## Cu3Sb (Fm-3m)
r²SCAN results
r.m.s. velocity on the Fermi surface: 7.22 10⁵ m/s

## L12 Fe₃Ge
r²SCAN results
r.m.s. velocity on the Fermi surface: 6.46 10⁵ m/s
difference in squared plasma frequency (majority spin minus minority spin): 25.1 eV²